DFT results

[a collision-limit estimate on r²SCAN-D4//PBE0-D3(BJ)] gas-phase reaction MoO2(acac)2 → MoO(acac)2 + O, acac: acetylacetonato (remark: not checked against measurements; a ground state's spin is unsure): upper bound on log10(k∞/s⁻¹) at 200 °C = -46.8, upper bound on log10(k∞/s⁻¹) at 300 °C = -35.7, upper bound on log10(k∞/s⁻¹) at 400 °C = -27.8
[r²SCAN + harmonic transition-state theory] V_O near the a-Al2O3/a-InGaZn4O7 interface, 0.2 Å into the amorphous Al2O3 from interface 1, total charge +2, reaction: H in the O vacancy + H on a nearby anion → the vacancy + H2 (remark: one path at one site in one model; only H's modes are counted, with one too many at the saddle; no tunnelling; not checked against measurements): hydrogen-to-deuterium isotope effect on the forward reaction rate at 125 °C = 2.2, hydrogen-to-deuterium isotope effect on the forward reaction rate at 400 °C = 1.5, k_H/k_D for the reverse reaction at 125 °C = 1.3, k_H/k_D for the reverse reaction at 400 °C = 1.3
[HSE06-D3(BJ)//r²SCAN+rVV10] amorphous Al2O3 with 7.2 OH/nm², GaCl3 adsorbed on a full inhibitor layer of (dimethylamino)trimethylsilane (bound by SiMe3(NMe2) + H* → SiC3H9* + C2H7N; 2.7 per nm²), 1.11 nm² supercell (remark: not checked against measurements; one patch of a glass that a learned potential made; the slab has a lower form): ΔE_ads for the molecularly adsorbed state (negative = stable) = -1.37 eV
[RPBE] fcc Rh(111)/Rh(111) interface with 3.6 × 10¹⁴ N atoms/cm² between the two sides, bottom-up layer sequence, 0° between close-packed rows, leads aligned with one another (remark: the same calculation in r2SCAN missed its lab check; an idealized interface): separation energy per unit area at the weakest plane = 2.44 J/m^2
[HSE06 ΔSCF on r²SCAN+rVV10 geometries] surface-hydroxylated m-HfO2(-111) (2.3 OH_t and 2.3 OH_br per nm²), N atom (in C4H12HfN2; bonded to 2 C and Hf) of the adsorbed product of the step O-H* + O-Hf(NMe2)3* → (O)2Hf(NMe2)2* + HNMe2 (earlier: Hf(NMe2)4 binds at O-H and loses NMe2 as HNMe2), adsorbate coverage of 0.76 per nm² (remark: its lab check passed, but had no case like this; the product may have lower forms): N 1s core ionization energy (relative to the vacuum level of the surface with no adsorbate, calibrated using one experimental peak) = 402.66 eV
[PBE0-D3(BJ)//ωB97X-D3(BJ)] the gas-phase dissociative electron attachment e⁻ + InCl2(NMe2) → InCl2 + NMe2⁻ (remark: not checked against measurements): thermochemical threshold E_th(0 K) = 1.80 eV
[DFT-LDA] zinc blende Ga0.75Sc0.25N with Lu on 8.33% of the cation sites, stress-free, one quasi-random Ga32Sc12Lu4N48 cell (remark: not checked against measurements): total energy difference with respect to the wurtzite phase = 63.1 meV per formula unit
[HSE06 hybrid DFT] missing oxygen atom in amorphous Ga-Zn oxide with an Ga-to-Zn atomic ratio of 1:2, E_F at CBM, ½O2 as reference state, 156-atom structure no. 3 (remark: a learned potential made the glass; not checked against measurements): formation energy of the energetically most favourable site, charge +2 = 3.43 eV, formation energy of the energetically most favourable site, charge 0 = 2.71 eV
[ωB97M-V/SMD//B3LYP-D4] second transition state in the aqueous cleavage of the Mo-O bond of MoO2(OH)-OMoO2OH (a cluster model of MoO3) by acetic acid, 3 further explicit waters, etchant at 1 mol/L, a path on which the metal first binds the new group; at this point: Mo-O forms: Mo-O WBO (bond to leaving group) = 0.55, central Mo atomic charge (IAO) = 1.92 e, leaving-oxygen IAO charge = -0.80 e
[r²SCAN-D4//ωB97X-D3(BJ)] gas-phase dissociative ionization e⁻ + AlMe2(NSi2H6) → AlMe2 + NSi2H6⁺ (rearranged) + 2 e⁻ (remark: not checked against measurements): thermochemical threshold E_th(0 K) = 10.69 eV
[r²SCAN+rVV10] α-cristobalite SiO2(101) surface with 4.9 single silanol groups per nm², band of the O-H stretch of OH bonded to Hf (one mode per cell) at the reacting site after the step Hf-O-H* + HfCl4 → Hf-O-HfCl3* + HCl (earlier: HfCl4 binds at O-H and loses Cl as HCl, then H2O replaces the grafted group's Cl with OH, releasing HCl (three times)), cell area 1.6 nm² (remark: such values missed their lab check in r2SCAN+rVV10; the product may have lower forms): harmonic vibrational wavenumber ν̃ = 3860 cm⁻¹, Morse-estimated fundamental ν_01 = 3675 cm⁻¹, harmonic band position after H → D exchange = 2813 cm⁻¹
[PBEsol on r²SCAN+rVV10 geometries] a shorted capacitor of polar (Pca21) ZrO2 (001) between NiAl(110) electrodes, 8 cation planes thick, CsCl-type NiAl strained to fit the film, abrupt single-domain model, polarization counted from cubic fluorite (remark: not checked against measurements; the electrode is strained by up to 7.8%; an electrode reconstructed): internal electric field along the film normal (positive along the polarization) = -2.0 MV/cm